Computed values

Ag2Ga2Te3S (C2) by G0W0 from r2SCAN => one-shot GW band gap 1.50 eV
beta-silicon nitride (P6₃/m) by G0W0 from r2SCAN => one-shot GW band gap 6.74 eV [experiment: Si3N4 (amorphous): band gap = 5.0 eV (approximate value)]
LaYO₂(O₂) (Cm) by G0W0 from r2SCAN => one-shot GW band gap 6.15 eV
InGeO3 (P-31m) by G0W0 from r2SCAN => one-shot GW band gap 3.60 eV